First-principles data

At the r2SCAN+rVV10 level, one Kr atom in Al2SiO5 (amorphous) (at one cell's bottleneck, in a ring of 5 Al, 1 Si and 6 O atoms, centred 1.09 Å from the nearest atom of the undisturbed glass, closest contact Kr to Al 2.42 Å, at the transition state) (remark: a learned potential made the glass; bonds of the glass change) shows a QTAIM charge of Kr of -0.02 e, a maximum host-atom displacement of 2.01 angstrom and a glass-network distortion energy ΔE_dist of 4.23 eV.